V_O at the 180° (010) DW in polar o-phase HfO2 (Pca2_1), with the tetragonal pattern reversed and the polar layers in register, which is locally Pbca, charge 0, defect at (0.25, 0.25, 0.25) of the non-polar parent's cell, 4-fold O site, one defect per 53 Å² of wall, wall moving with oxygen staying in its cation tetrahedron; LDA on r²SCAN+rVV10 geometries (remark: not checked against measurements); domain-wall step barrier through the defect, easier direction: 1.968 eV; domain-wall step barrier through the defect, harder direction: 1.979 eV; maximum cumulative energy rise as the domain wall passes the defect, easier direction: 2.014 eV; overall energy barrier for the domain wall to pass the defect, harder direction: 2.020 eV; pristine-wall migration barrier for the same area of wall: 1.975 eV
Gd in place of Al at the 180° domain wall on (10-10) in wurtzite AlN, the zigzag inversion boundary IDB*, charge 0, one defect per 93 Å² of wall, wall moving held flat; HSE06 on r²SCAN+rVV10 geometries (remark: not checked against measurements); domain-wall step barrier through the defect, easier direction: 3.276 eV; domain-wall step barrier through the defect, harder direction: 3.385 eV; maximum cumulative energy rise as the domain wall passes the defect, easier direction: 3.367 eV; overall energy barrier for the domain wall to pass the defect, harder direction: 3.399 eV; pristine-wall migration barrier for the same area of wall: 3.071 eV
P_N at the 180° (21-30) domain wall in wurtzite AlN, array of kinks spaced 2.5 cells apart on an IDB*, wall moves as the kinks move, defect of charge 0, wall area 82 Å²/defect; r²SCAN+rVV10 (remark: not checked against measurements); domain-wall step barrier through the defect, easier direction: 0.834 eV; domain-wall step barrier through the defect, harder direction: 0.848 eV; maximum cumulative energy rise as the domain wall passes the defect, easier direction: 1.256 eV; overall energy barrier for the domain wall to pass the defect, harder direction: 1.298 eV; pristine-wall migration barrier for the same area of wall: 1.025 eV
In_Al at the 180° (10-10) domain wall in wurtzite AlN, zigzag IDB*, defect charge 0 e, 1 defect/185 Å² of domain wall, wall constrained to stay flat while moving; LDA on r²SCAN+rVV10 geometries (remark: not checked against measurements); domain-wall step barrier through the defect, easier direction: 5.882 eV; domain-wall step barrier through the defect, harder direction: 5.965 eV; maximum cumulative energy rise as the domain wall passes the defect, easier direction: 6.037 eV; overall energy barrier for the domain wall to pass the defect, harder direction: 6.043 eV; pristine-wall migration barrier for the same area of wall: 5.791 eV
Si_Al at the 180° (21-30) domain wall in wurtzite AlN, IDB* wall with kinks 2½ cells apart that move as it steps, under -2% biaxial strain transverse to the polar axis, one defect of charge +1 per 81 Å² of wall; r²SCAN on r²SCAN+rVV10 geometries (remark: not checked against measurements; uncorrected for its images' field, which can attract the wall); domain-wall step barrier through the defect, easier direction: 1.831 eV; domain-wall step barrier through the defect, harder direction: 1.832 eV; maximum cumulative energy rise as the domain wall passes the defect, easier direction: 1.832 eV; overall energy barrier for the domain wall to pass the defect, harder direction: 1.862 eV
(21-30) 180° domain wall decorated with a zinc vacancy in wurtzite ZnO, array of kinks spaced 2.5 cells apart on an IDB*, wall moves as the kinks move, defect of charge -2, wall area 89 Å²/defect; LDA on r²SCAN+rVV10 geometries (remark: not checked against measurements; uncorrected for its images' field, which can attract the wall); domain-wall step barrier through the defect, easier direction: 0.158 eV; domain-wall step barrier through the defect, harder direction: 0.159 eV; maximum cumulative energy rise as the domain wall passes the defect, easier direction: 0.889 eV; overall energy barrier for the domain wall to pass the defect, harder direction: 1.024 eV
C-for-O substitution at the (010)-plane 180° ferroelectric domain wall in o-phase (Pca2_1) Hf0.5Zr0.5O2, Pbca-like wall with tetragonal mode reversed and polar layers in registry, layered cation order along c, q = -2, defect at (0.25, 0.75, 0.25) in the nonpolar parent cell, 3-fold coordinated O site, one defect per 53 Å² of wall, wall motion with O passing through the cation plane; LDA on r²SCAN+rVV10 geometries (remark: not checked against measurements; uncorrected for its images' field, which can attract the wall); domain-wall step barrier through the defect, easier direction: 0.687 eV; domain-wall step barrier through the defect, harder direction: 0.712 eV; maximum cumulative energy rise as the domain wall passes the defect, easier direction: 0.859 eV; overall energy barrier for the domain wall to pass the defect, harder direction: 0.865 eV
Be in place of Al at the 180° domain wall on (21-30) in wurtzite AlN, an IDB* with a kink every 2½ cells, whose step moves those kinks, charge -1, one defect per 82 Å² of wall; PBEsol on r²SCAN+rVV10 geometries (remark: not checked against measurements; uncorrected for its images' field, which can attract the wall); domain-wall step barrier through the defect, easier direction: 0.848 eV; domain-wall step barrier through the defect, harder direction: 0.848 eV; maximum cumulative energy rise as the domain wall passes the defect, easier direction: 1.080 eV; overall energy barrier for the domain wall to pass the defect, harder direction: 1.098 eV
magnesium replacing aluminum paired with a vacancy of nitrogen at the 180-degree domain wall on (10-10) in wurtzite AlN, IDB* zigzag wall, q = +2, defect sites (0.333, 0.667, 0) and (0.333, 0.667, -0.5) in the paraelectric reference cell, 93 Å² of wall per defect, wall kept planar as it moves; LDA on r²SCAN+rVV10 geometries (remark: not checked against measurements; uncorrected for its images' field, which can attract the wall); domain-wall step barrier through the defect, easier direction: 1.963 eV; domain-wall step barrier through the defect, harder direction: 3.105 eV; maximum cumulative energy rise as the domain wall passes the defect, easier direction: 3.653 eV; overall energy barrier for the domain wall to pass the defect, harder direction: 3.691 eV
As_N at the 180° (10-10) domain wall in wurtzite AlN, zigzag IDB*, defect charge 0 e, 1 defect/185 Å² of domain wall, wall constrained to stay flat while moving; r²SCAN+rVV10 (remark: not checked against measurements); domain-wall step barrier through the defect, easier direction: 5.898 eV; domain-wall step barrier through the defect, harder direction: 5.981 eV; maximum cumulative energy rise as the domain wall passes the defect, easier direction: 6.085 eV; overall energy barrier for the domain wall to pass the defect, harder direction: 6.110 eV; pristine-wall migration barrier for the same area of wall: 6.034 eV
Ti in place of Al at the 180° domain wall on (21-30) in wurtzite AlN, an IDB* with a kink every 2½ cells, whose step moves those kinks, charge +1, one defect per 82 Å² of wall; PBEsol on r²SCAN+rVV10 geometries (remark: not checked against measurements; uncorrected for its images' field, which can attract the wall); domain-wall step barrier through the defect, easier direction: 0.726 eV; domain-wall step barrier through the defect, harder direction: 0.726 eV; maximum cumulative energy rise as the domain wall passes the defect, easier direction: 1.035 eV; overall energy barrier for the domain wall to pass the defect, harder direction: 1.069 eV
W in place of Hf at the 180° domain wall on (100) in polar orthorhombic (Pca21) Hf0.5Zr0.5O2, with the tetragonal pattern reversed and the polar layers in register, cations ordered in planes that alternate along c, charge +2, defect at (0, 0, 0) of the non-polar parent's cell, one defect per 51 Å² of wall, wall moving with oxygen crossing the cation plane; r²SCAN+rVV10 (remark: not checked against measurements; uncorrected for its images' field, which can attract the wall); domain-wall step barrier through the defect, easier direction: 0.219 eV; domain-wall step barrier through the defect, harder direction: 0.310 eV; maximum cumulative energy rise as the domain wall passes the defect, easier direction: 0.281 eV; overall energy barrier for the domain wall to pass the defect, harder direction: 0.310 eV
La_Ba at the 180° (100) domain wall in tetragonal BaTiO3, a and b fixed to the SrTiO3 lattice, q = +1, defect site (0, 0, 0) in the paraelectric reference cell, 65 Å² of wall per defect, wall kept planar as it moves; PBEsol on r²SCAN+rVV10 geometries (remark: not checked against measurements; the defect partly reverses its neighbours; uncorrected for its images' field, which can attract the wall); domain-wall step barrier through the defect, easier direction: 0.213 eV; domain-wall step barrier through the defect, harder direction: 0.321 eV; maximum cumulative energy rise as the domain wall passes the defect, easier direction: 0.321 eV; overall energy barrier for the domain wall to pass the defect, harder direction: 0.321 eV
proton bound to O at the 180° domain wall on (11-20) in R3c LiNbO3, Y-type domain wall, defect charge +1, position (0.875, 0.25, 0.625) referred to the paraelectric parent's rhombohedral cell, one defect per 82 Å² in the wall plane; r²SCAN on r²SCAN+rVV10 geometries (remark: not checked against measurements; uncorrected for its images' field, which can attract the wall); domain-wall step barrier through the defect, easier direction: 0.028 eV; domain-wall step barrier through the defect, harder direction: 0.113 eV; maximum cumulative energy rise as the domain wall passes the defect, easier direction: 0.556 eV; overall energy barrier for the domain wall to pass the defect, harder direction: 0.595 eV
Ga_Zn at the 180° (21-30) domain wall in wurtzite ZnO, array of kinks spaced 2.5 cells apart on an IDB*, wall moves as the kinks move, defect of charge +1, wall area 89 Å²/defect; r²SCAN+rVV10 (remark: not checked against measurements; uncorrected for its images' field, which can attract the wall); domain-wall step barrier through the defect, easier direction: 0.555 eV; domain-wall step barrier through the defect, harder direction: 0.555 eV; maximum cumulative energy rise as the domain wall passes the defect, easier direction: 0.574 eV; overall energy barrier for the domain wall to pass the defect, harder direction: 0.628 eV
O_N at the 180° (11-20) domain wall in wurtzite AlN, armchair-type IDB, defect with net charge +1e, defect coverage of one per 107 Å², planar wall displacement; LDA on r²SCAN+rVV10 geometries (remark: not checked against measurements; uncorrected for its images' field, which can attract the wall); domain-wall step barrier through the defect, easier direction: 1.869 eV; domain-wall step barrier through the defect, harder direction: 1.870 eV; maximum cumulative energy rise as the domain wall passes the defect, easier direction: 2.055 eV; overall energy barrier for the domain wall to pass the defect, harder direction: 2.055 eV
Sc_Ga at the 180° (21-30) domain wall in wurtzite GaN, array of kinks spaced 2.5 cells apart on an IDB*, wall moves as the kinks move, defect of charge 0, wall area 87 Å²/defect; HSE06 on r²SCAN+rVV10 geometries (remark: not checked against measurements); domain-wall step barrier through the defect, easier direction: 0.948 eV; domain-wall step barrier through the defect, harder direction: 0.953 eV; maximum cumulative energy rise as the domain wall passes the defect, easier direction: 1.250 eV; overall energy barrier for the domain wall to pass the defect, harder direction: 1.281 eV; pristine-wall migration barrier for the same area of wall: 1.137 eV
Zr_Ga at the 180° (21-30) domain wall in wurtzite GaN, array of kinks spaced 2.5 cells apart on an IDB*, wall moves as the kinks move, defect of charge +1, wall area 87 Å²/defect; r²SCAN on r²SCAN+rVV10 geometries (remark: not checked against measurements; uncorrected for its images' field, which can attract the wall); domain-wall step barrier through the defect, easier direction: 0.771 eV; domain-wall step barrier through the defect, harder direction: 0.776 eV; maximum cumulative energy rise as the domain wall passes the defect, easier direction: 1.272 eV; overall energy barrier for the domain wall to pass the defect, harder direction: 1.296 eV
Zn in place of Li at the 180° domain wall on (11-20) in R3c LiNbO3, the Y wall, charge +1, defect at (0.25, 0.25, 0.25) of the non-polar parent's rhombohedral cell, one defect per 82 Å² of wall; LDA on r²SCAN+rVV10 geometries (remark: not checked against measurements; uncorrected for its images' field, which can attract the wall); domain-wall step barrier through the defect, easier direction: 0.162 eV; domain-wall step barrier through the defect, harder direction: 0.169 eV; maximum cumulative energy rise as the domain wall passes the defect, easier direction: 0.200 eV; overall energy barrier for the domain wall to pass the defect, harder direction: 0.210 eV
Zr in place of Hf at the 180° domain wall on (010) in polar orthorhombic (Pca21) Hf0.5Zr0.5O2, with the tetragonal pattern kept and the polar layers in register, cations ordered in planes that alternate along c, at +1% biaxial strain across the polar axis, charge 0, defect at (0, 0, 0) of the non-polar parent's cell, one defect per 53 Å² of wall, wall moving with oxygen staying in its cation tetrahedron; r²SCAN+rVV10 (remark: not checked against measurements); domain-wall step barrier through the defect, easier direction: 0.135 eV; domain-wall step barrier through the defect, harder direction: 0.163 eV; maximum cumulative energy rise as the domain wall passes the defect, easier direction: 0.207 eV; overall energy barrier for the domain wall to pass the defect, harder direction: 0.210 eV; pristine-wall migration barrier for the same area of wall: 0.187 eV
a proton bound to O at the 180° domain wall on (100) in polar orthorhombic (Pca21) Hf0.5Zr0.5O2, with the tetragonal pattern kept and the polar layers in register, cations ordered in planes that alternate along c, charge +1, defect at (0.25, 0.25, 0.25) of the non-polar parent's cell, 4-fold O site, one defect per 51 Å² of wall, wall moving with oxygen staying in its cation tetrahedron; HSE06 on r²SCAN+rVV10 geometries (remark: not checked against measurements; the proton changes its anion as the wall passes; the fixed cell favours places midway through a step; depends on the cell's width; a lower path may be missing; a well on the path isn't counted; uncorrected for its images' field, which can attract the wall; the defect changes its form as the wall passes); domain-wall step barrier through the defect, easier direction: 0.266 eV; domain-wall step barrier through the defect, harder direction: 0.380 eV
C_N at the 180° (10-10) domain wall in wurtzite AlN, zigzag wall with the IDB* structure, biaxial strain ⊥ c = -2%, q = -1, wall area 92 Å²/defect, wall planarity enforced during motion; LDA on r²SCAN+rVV10 geometries (remark: not checked against measurements; uncorrected for its images' field, which can attract the wall); domain-wall step barrier through the defect, easier direction: 3.472 eV; domain-wall step barrier through the defect, harder direction: 3.627 eV; maximum cumulative energy rise as the domain wall passes the defect, easier direction: 3.770 eV; overall energy barrier for the domain wall to pass the defect, harder direction: 3.790 eV
Ta in place of Al at the 180° domain wall on (10-10) in wurtzite AlN, the zigzag inversion boundary IDB*, charge +2, one defect per 93 Å² of wall, wall moving held flat; r²SCAN+rVV10 (remark: not checked against measurements; uncorrected for its images' field, which can attract the wall); domain-wall step barrier through the defect, easier direction: 2.617 eV; domain-wall step barrier through the defect, harder direction: 2.798 eV; maximum cumulative energy rise as the domain wall passes the defect, easier direction: 3.243 eV; overall energy barrier for the domain wall to pass the defect, harder direction: 3.324 eV
Hf_Al at the 180° (21-30) domain wall in wurtzite AlN, array of kinks spaced 2.5 cells apart on an IDB*, wall moves as the kinks move, defect of charge +1, wall area 82 Å²/defect; LDA on r²SCAN+rVV10 geometries (remark: not checked against measurements; uncorrected for its images' field, which can attract the wall); domain-wall step barrier through the defect, easier direction: 0.711 eV; domain-wall step barrier through the defect, harder direction: 0.720 eV; maximum cumulative energy rise as the domain wall passes the defect, easier direction: 1.044 eV; overall energy barrier for the domain wall to pass the defect, harder direction: 1.059 eV
Ge in place of Al at the 180° domain wall on (10-10) in wurtzite AlN, the zigzag inversion boundary IDB*, charge +1, one defect per 93 Å² of wall, wall moving held flat; r²SCAN+rVV10 (remark: not checked against measurements; uncorrected for its images' field, which can attract the wall); domain-wall step barrier through the defect, easier direction: 3.332 eV; domain-wall step barrier through the defect, harder direction: 3.460 eV; maximum cumulative energy rise as the domain wall passes the defect, easier direction: 3.449 eV; overall energy barrier for the domain wall to pass the defect, harder direction: 3.466 eV
Al-for-Hf substitution at the (010)-plane 180° ferroelectric domain wall in o-phase (Pca2_1) HfO2, with the tetragonal pattern reversed and the polar layers in register, which is locally Pbca, charge -1, defect at (0, 0, 0) of the non-polar parent's cell, one defect per 53 Å² of wall, wall moving with oxygen staying in its cation tetrahedron; LDA on r²SCAN+rVV10 geometries (remark: not checked against measurements; uncorrected for its images' field, which can attract the wall); domain-wall step barrier through the defect, easier direction: 1.744 eV; domain-wall step barrier through the defect, harder direction: 1.923 eV; maximum cumulative energy rise as the domain wall passes the defect, easier direction: 1.985 eV; overall energy barrier for the domain wall to pass the defect, harder direction: 1.985 eV
Al_Zn at the 180° (10-10) domain wall in wurtzite ZnO, zigzag IDB*, defect charge +1 e, 1 defect/101 Å² of domain wall, wall constrained to stay flat while moving; PBEsol on r²SCAN+rVV10 geometries (remark: not checked against measurements; uncorrected for its images' field, which can attract the wall); domain-wall step barrier through the defect, easier direction: 1.334 eV; domain-wall step barrier through the defect, harder direction: 1.477 eV; maximum cumulative energy rise as the domain wall passes the defect, easier direction: 1.575 eV; overall energy barrier for the domain wall to pass the defect, harder direction: 1.575 eV
B_Al at the 180° (21-30) domain wall in wurtzite AlN, IDB* wall with kinks 2½ cells apart that move as it steps, under +4% biaxial strain transverse to the polar axis, one defect of charge 0 per 83 Å² of wall; PBEsol on r²SCAN+rVV10 geometries (remark: not checked against measurements); domain-wall step barrier through the defect, easier direction: 0.559 eV; domain-wall step barrier through the defect, harder direction: 0.584 eV; maximum cumulative energy rise as the domain wall passes the defect, easier direction: 0.674 eV; overall energy barrier for the domain wall to pass the defect, harder direction: 0.674 eV; pristine-wall migration barrier for the same area of wall: 0.581 eV
a vacancy of N at the 180° domain wall on (21-30) in wurtzite AlN, an IDB* with a kink every 2½ cells, whose step moves those kinks, charge +3, one defect per 82 Å² of wall; HSE06 on r²SCAN+rVV10 geometries (remark: not checked against measurements; uncorrected for its images' field, which can attract the wall); domain-wall step barrier through the defect, easier direction: 0.568 eV; domain-wall step barrier through the defect, harder direction: 0.577 eV; maximum cumulative energy rise as the domain wall passes the defect, easier direction: 1.598 eV; overall energy barrier for the domain wall to pass the defect, harder direction: 2.060 eV
N-for-O substitution at the (110)-plane 180° ferroelectric domain wall in o-phase (Pca2_1) Hf0.5Zr0.5O2, with the tetragonal pattern reversed and the polar layers in register, cations ordered in planes that alternate along c, charge -1, defect at (0.25, 0.25, 0.25) of the non-polar parent's cell, 4-fold O site, one defect per 74 Å² of wall, wall moving with oxygen crossing the cation plane; PBEsol on r²SCAN+rVV10 geometries (remark: not checked against measurements; depends on the cell's width; uncorrected for its images' field, which can attract the wall); domain-wall step barrier through the defect, easier direction: 0.119 eV; domain-wall step barrier through the defect, harder direction: 0.318 eV; maximum cumulative energy rise as the domain wall passes the defect, easier direction: 0.406 eV; overall energy barrier for the domain wall to pass the defect, harder direction: 0.430 eV
substitutional Gd on the Hf site with a paired O vacancy at the 180° domain boundary on the (010) plane in polar Pca2₁ Hf0.5Zr0.5O2, Pbca-type DW (tetragonal-mode reversal, no polar-layer shift), alternating (001) cation planes, charge state +1, complex at (0, 0, 0) and (0.25, -0.25, -0.25) of the nonpolar parent, 3-coordinate O site, 53 Å² of DW per complex, DW migration with O crossing the cation plane; PBEsol on r²SCAN+rVV10 geometries (remark: not checked against measurements; the defect partly reverses its neighbours; the defect changes its form as the wall passes; a layer can be half reversed, so the wall's places are only nominal; the defect's form is only metastable; a well on the path isn't counted; uncorrected for its images' field, which can attract the wall); domain-wall step barrier through the defect, easier direction: 0.963 eV; domain-wall step barrier through the defect, harder direction: 1.180 eV; maximum cumulative energy rise as the domain wall passes the defect, easier direction: 1.221 eV; overall energy barrier for the domain wall to pass the defect, harder direction: 1.435 eV
Nb in place of Ti at the 180° domain wall on (100) in tetragonal PbTiO3, with a and b clamped to SrTiO3, charge +1, defect at (0.5, 0.5, 0.5) of the non-polar parent's cell, one defect per 65 Å² of wall, wall moving held flat; r²SCAN on r²SCAN+rVV10 geometries (remark: not checked against measurements; uncorrected for its images' field, which can attract the wall); domain-wall step barrier through the defect, easier direction: 0.322 eV; domain-wall step barrier through the defect, harder direction: 0.323 eV; maximum cumulative energy rise as the domain wall passes the defect, easier direction: 0.359 eV; overall energy barrier for the domain wall to pass the defect, harder direction: 0.360 eV